DFT results

amorphous indium zinc oxide with an atomic In:Zn ratio of 1:2, O atom (bonded to 2 In and 2 Zn; 3.47 Å from the defect) at an O vacancy (charge +2; the missing O was bonded to 2 In and 2 Zn; nearest metals Zn at 2.2 Å, In at 2.5 Å, Zn at 2.6 Å, In at 2.6 Å and Zn at 3.3 Å) / LAK on r²SCAN geometries (remark: such values missed their lab check; a learned potential made the glass) / quadrupole coupling C_Q of ¹⁷O 1.99 MHz
amorphous gallium zinc oxide with an atomic Ga:Zn ratio of 1:2, Zn atom (bonded to 4 O; 3.37 Å from the defect) at an O vacancy (charge 0; the missing O was bonded to 4 Zn; nearest metals Zn at 1.4 Å, Zn at 1.4 Å, Zn at 1.7 Å, Zn at 3.1 Å and Zn at 3.4 Å) / r2SCAN (remark: not checked against measurements; a learned potential made the glass; with the core hole its sign may differ) / initial-state Zn 1s binding-energy shift (relative to its element's mean in the defect-free film) -0.47 eV / initial-state Zn 1s binding-energy shift (relative to the same atom without the defect) -0.38 eV
amorphous indium zinc oxide with an atomic In:Zn ratio of 1:5, Zn atom (bonded to 4 O at 1.91 to 2.04 Å) (the higher in coupling of 2 such), defect-free, quenched sample 3 / HSE06 on r²SCAN geometries (remark: such values missed their lab check; a learned potential made the glass) / quadrupole coupling C_Q of ⁶⁷Zn 23.9 MHz
polar Pca2₁ phase of HfO2 with 12.5 cat.% Y and 6.25 cat.% Mo, stress-free, one quasi-random Hf26Y4Mo2O64 cell, single domain, axis 1 the long one and 3 along the polarization as counted from fluorite / r2SCAN (remark: not checked against measurements) / piezoelectric constant e33 -1.60 C/m² / piezoelectric constant e31 -2.45 C/m² / piezoelectric constant e32 -1.64 C/m² / piezoelectric constant e15 -0.38 C/m² / piezoelectric constant e24 0.58 C/m²